Within r2SCAN, ordered Sn$_{0.375}$Si$_{0.625}$ (R3m, no. 160) (at 2 GPa) is found to have a lattice constant a of 4.114 angstrom, a lattice parameter c of 40.44 angstrom, a ρ of 4.173 g/cm3, an average nearest-neighbour interatomic distance of 2.482 angstrom, a minimum first-shell distance around Sn of 2.544 angstrom and a maximum distance from Sn to its first-shell neighbors of 2.588 angstrom.
ordered CdSnP$_{1.5}$Sb$_{0.5}$ (C2, no. 5) was studied in HSE06, where its atomic volume equals 28 Å³ per atom.
Fe2NiPd (Cmmm) was studied in r2SCAN, where its lowest zone-centre optic mode frequency (negative when imaginary) equals 115.7 cm⁻¹.
Within MACE-MPA-0 (machine-learned potential), GdSiO (C2/m) (-1% uniaxial strain along [11-20]) is found to have an atomic volume of 18 Å³ per atom.
Within r2SCAN, ordered AlP$_{0.5}$Sb$_{0.5}$ (R3m, no. 160) (at 4 GPa) (remark: without LO-TO splitting) is found to have a highest optical phonon frequency at Γ of 462 cm⁻¹.
LaAu4Sn (P6/mmm) was studied in HSE06, where its atomic volume equals 22 Å³ per atom.
alpha-quartz GeO$_2$ (P3$_1$21, no. 152) (-3% biaxial strain in the (0001) plane) was studied in PET-OMAD-S (machine-learned potential), where its lowest zone-centre optic mode frequency (negative when imaginary) equals 124.0 cm⁻¹.
GePb2C2Sn (P3m1) was studied in HSE06, where its atomic volume equals 22 Å³ per atom.
Within PET-OMat-S (machine-learned potential), CaZn2P (Cm) (remark: without LO-TO splitting) is found to have a highest optical phonon frequency at Γ of 286 cm⁻¹.
cesium magnesium tribromide (P63/mmc, No. 194) was studied in HSE06, where its calculated minimum direct energy gap equals 5.329 eV.
HfIn3N4 (Pm-3m) (-0.8% biaxial strain in the (110) plane) was studied in TPSS, where its atomic volume equals 13 Å³ per atom.
Within HSE06+D3, AgBS2 (C2/c) is found to have a minimum first-shell distance around Ag of 2.422 angstrom and a maximum distance from Ag to its first-shell neighbors of 2.422 angstrom.